Computed values

According to BEEF-vdW, on RPBE's structures, the Hf2 Ni1 Si2 (010) surface [C2/m, monoclinic] (slab: large) has a ΔE_ads of C* (DFT, BEEF-vdW) of 0.73 eV, a ΔE_ads of O* (DFT, BEEF-vdW) of -3.57 eV and a ΔE_C* − ΔE_O* from BEEF-vdW of 4.30 eV.

According to r²SCAN, Ir2 La1 O6 [P-31m, trigonal] has a shear elastic modulus of 43 GPa and an E of 119 GPa.